Simulation summary

Within DD-PBE0 + transition-state theory with r²SCAN prefactors, vacant O site in low-density amorphous InGaZnO$_4$ (mass density 5.24 g/cm³) (168-atom sample no. 7) (remark: a learned potential made the glass; not checked against measurements; corrected for the glass's own relaxation; a lower path may be missing) is found to have a log10 D (cm²/s) at 100 °C, E$_F$ at the CBM, with trapping in charge state 0 of -37.0, a log10 D (cm²/s) at 200 °C, E$_F$ at the CBM, with trapping in charge state 0 of -29.3, a log10 D (cm²/s) at 300 °C, E$_F$ at the CBM, with trapping in charge state 0 of -24.2 and a log10 D (cm²/s) at 400 °C, E$_F$ at the CBM, with trapping in charge state 0 of -20.6.